Computed values

We ran ωB97M-V/C-PCM//B3LYP-D4 on the breaking of the Ge-O bond of GeH3-OH with HF as the aqueous etchant (associative pathway, 3 additional explicit waters, etchant concentration 1 mol/L) (remark: this method missed its lab check) and found that its Gibbs free energy change from the separated reactants to the second intermediate, an adduct, at 25 °C is 1.9 kJ mol⁻¹ and its ΔG(separated reactants → product complex) at 25 °C is 18.3 kJ mol⁻¹.
We ran ωB97M-V/C-PCM//B3LYP-D4 on aqueous Si-O scission with H3PO4 as the etching species (Si(OH)3-OSiH3 cluster for SiO2) (associative pathway, 6 additional explicit waters, etchant concentration 1 mol/L) (remark: this method missed its lab check; a structure keeps a stray imaginary mode) and found that its Gibbs free energy change from the separated reactants to the second intermediate, an adduct, at 25 °C is 67.0 kJ mol⁻¹.